DFT results

[DFT-PBE] sudburyite (palladium antimonide) (P6₃/mmc), substitutional Cd on the Sb site (Cd_Sb), substituted fraction x = 1/16: electronic DOS in a window of about ±0.4 eV centered on the Fermi energy = 0.461 states/eV per atom
[DFT-PBE] molybdenum trisulfide (Imma), neutral antisite Mo on the S sublattice (Mo_S) (2-fold site), 32 atoms/cell: electronic DOS in a window of about ±0.4 eV centered on the Fermi energy = 0.536 states/eV per atom
[DFT-PBEsol] Co3 Mn3 Pt2 (P4mm), substitutional Au on the Pt site (Au_Pt) (next to 8 Co and 4 Mn), dopant: Au, 12.5% (remark: not the ground state): electronic DOS in a window of about ±0.4 eV centered on the Fermi energy = 1.099 states/eV per atom, degree of spin polarisation around EF = -33.01 %, total spin magnetic moment of the cell = 66.18 μB, maximum spin magnetic moment on a single atom = 3.506 μB
[DFT (r2SCAN)] C1 Ge1 Sn2 (P4̄m2), substitutional N on the C site (N_C), dopant: N, 25%: electronic DOS in a window of about ±0.4 eV centered on the Fermi energy = 0.190 states/eV per atom
[DFT (r2SCAN)] La9Pd5Pt (P1): electronic DOS in a window of about ±0.4 eV centered on the Fermi energy = 0.974 states/eV per atom, enthalpy of mixing ΔH_mix from the R3̄ end members La₃Pt₂ and La₃Pd₂ = -1.369 meV per atom
[DFT-PBEsol] C1 Ge3 (P4̄m2): electronic DOS in a window of about ±0.4 eV centered on the Fermi energy = 0.139 states/eV per atom, Voigt–Reuss–Hill shear modulus = 64.75 GPa, modulus of elasticity (Hill average) = 160.2 GPa, alloy formation energy referenced to the Fd3̄m phases of germanium and carbon = 527.6 meV per atom, νH = 0.237, polycrystalline P-wave velocity = 5.756 km/s
[PBE+D3] Ag1 Al2 Cu1 (R3m): electronic DOS in a window of about ±0.4 eV centered on the Fermi energy = 0.317 states/eV per atom
[DFT-PBEsol] Pt1 Si2 Zr1 (Pmc2₁), neutral Si vacancy (V_Si) (next to 2 Pt, 4 Si and 4 Zr), 32 atoms/cell: electronic DOS in a window of about ±0.4 eV centered on the Fermi energy = 0.516 states/eV per atom
[DFT (LDA)] TiTaRe2 (Fm-3m): electronic DOS in a window of about ±0.4 eV centered on the Fermi energy = 0.537 states/eV per atom
[DFT (r2SCAN)] C1 N2 Zr3 (P3̄m1), substitutional Ta on the Zr site (Ta_Zr) (next to 6 N), substituted fraction x = 1/12: electronic DOS in a window of about ±0.4 eV centered on the Fermi energy = 0.283 states/eV per atom
[rSCAN] Bi2 Tl1 (P6/mmm): electronic DOS in a window of about ±0.4 eV centered on the Fermi energy = 0.409 states/eV per atom
[DFT-PBEsol] Ge1 Pd1 Pt1 Si1 (Pmc2₁), neutral Pt self-interstitial (Ptᵢ), 32 atoms/cell: electronic DOS in a window of about ±0.4 eV centered on the Fermi energy = 0.272 states/eV per atom
[DFT-PBEsol] niobium monoxide (Pm3̄m), neutral Nb vacancy (V_Nb), 24 atoms/cell: electronic DOS in a window of about ±0.4 eV centered on the Fermi energy = 0.369 states/eV per atom
[DFT-PBEsol] As2 Ga4 N1 Sb1 (Pmm2), substitutional Cd on the Ga site (Cd_Ga) (next to 2 N), substituted fraction x = 1/16: electronic DOS in a window of about ±0.4 eV centered on the Fermi energy = 0.074 states/eV per atom
[DFT (r2SCAN)] Cd1 Sn1 Te2 (R3̄m), neutral Sn self-interstitial (Snᵢ), 28 atoms/cell: electronic DOS in a window of about ±0.4 eV centered on the Fermi energy = 0.206 states/eV per atom
[DFT-PBE] Pt4GeSi3 (Pm), Zn substituting for Si (site 2 of 3), 1 in 12: electronic DOS in a window of about ±0.4 eV centered on the Fermi energy = 0.245 states/eV per atom